Simulation summary

antipolar orthorhombic (Pbca) ZrO2 with Y on 3.12% of the cation sites and V on 3.12% of the cation sites, stress-free, one quasi-random Zr30YVO64 cell
functional: DFT (LDA)
remark: not checked against measurements
shortest lattice parameter of the pseudocubic cell: 4.983 Å
pseudocubic lattice parameter b_pc, with a_pc ≤ b_pc ≤ c_pc: 5.029 Å
longest edge of the pseudocubic cell: 5.206 Å